Simulation summary

KPd2O3 (R-3m)
functional: r2SCAN with spin–orbit coupling
remark: The undoped crystal's own electrons and holes change the coefficient by 10 μV/K or more up to 10¹⁹ per cm³ at 600 K and up to 10²⁰ at 900 K, and the second set's often at heavier doping and lower temperature too. Those values hang on the gap, and on giving electrons and holes the same relaxation time. r2SCAN usually makes a gap too narrow. HSE06 gives these bands a gap of 1.71 eV
undoped Seebeck coefficient with scattering by density of states (300 K): 844 μV/K
undoped Seebeck coefficient with scattering by density of states (600 K): 405 μV/K
undoped Seebeck coefficient with scattering by density of states (900 K): 276 μV/K

CsCl-type CdPr
functional: r2SCAN
rms displacement along one axis at 0 K (Pr): 0.042 Å
rms displacement along one axis at 0 K (Cd): 0.049 Å

Bi2Co2NbSc (Pmn21), conduction-band electrons
functional: r2SCAN with spin–orbit coupling
remark: The undoped crystal's own electrons and holes change the coefficient by 10 μV/K or more up to 10¹⁸ per cm³ at 600 K and up to 10¹⁹ at 900 K, and the second set's often at heavier doping and lower temperature too. Those values hang on the gap, and on giving electrons and holes the same relaxation time. HSE06 gives these bands a gap of 1.01 eV
Seebeck coefficient at 300 K (doping 1e+18 per cm³): -655 μV/K
Seebeck coefficient at 300 K (doping 1e+19 per cm³): -457 μV/K
Seebeck coefficient at 300 K (doping 1e+20 per cm³): -264 μV/K
Seebeck coefficient at 300 K (doping 1e+21 per cm³): -101 μV/K

GdScS3 (Pnma)
functional: r2SCAN
rms displacement along one axis at 298 K (Gd): 0.100 Å
rms displacement along one axis at 298 K (Sc): 0.086 Å
rms displacement along one axis at 298 K (S): 0.096 Å

AlBaHSi (P3m1), conduction-band electrons
functional: HSE06 with spin–orbit coupling
highest power factor over relaxation time (300 K): 18 ×10¹⁰ W/(m K² s)
highest power factor over relaxation time (600 K): 41 ×10¹⁰ W/(m K² s)
highest power factor over relaxation time (900 K): 67 ×10¹⁰ W/(m K² s)

MoN2Ti (P4/mmm), titanium 2p core state, reference: titanium, in space group 194
functional: r2SCAN
binding energy from the Fermi level: 454.81 eV
binding energy shift: 1.01 eV
initial state part of the shift: 1.26 eV
screening part of the shift: -0.25 eV

NNbO2Sr (Ima2)
functional: r2SCAN
largest electrons' part of the Pockels coefficient: 4.16 pm/V

AlBa3N3 (P63/m), T/K = 600
functional: r2SCAN
median free path (heat carriers): 11 nm
median speed (heat carriers): 1.9 km/s
median lifetime (heat carriers): 6.0 ps